Computed values

hybrid DFT (HSE06) predicts that H_i in the interfacial region of Si₂N₂O on Si(001) (site in a-Si₂N₂O at 4.5 Å from interface no. 2, bound to 1 N in the +1 state and to 2 Si in the -1 state) (remark: one site in one model; shallow levels aren't counted; its depth differs with its charge) has a thermodynamically stable charge state across the entire band gap of Si of 1 e.
DFT (r2SCAN) gives a two-Si-backed N dangling-bond trap near the Si₃N₄-on-Si(001) interface (d_int = 1.4 Å (in a-Si₃N₄, from interface #2)) (remark: one site in one model; shallow levels aren't counted) a thermodynamically stable charge state across the entire band gap of Si of -1 e.
DFT (r2SCAN) predicts that an O dangling bond (backed by one Si) with added H near the interface of SiO2 on Si(001) (model 4) (d_int = 3.1 Å (in a-SiO₂, from interface #2)) (remark: one site in one model; shallow levels aren't counted; a lower structure may be missing) has a thermodynamically stable charge state across the entire band gap of Si of 0.00 e.
hybrid DFT (HSE06) predicts that an O vacancy near the interface of Si4O5N2 on Si(001) (1.5 Å into the amorphous Si4O5N2 from interface 1, at a site bonded to 2 Si) (remark: one site in one model; shallow levels aren't counted) has a thermodynamically stable charge state across the entire band gap of Si of 0.00 e.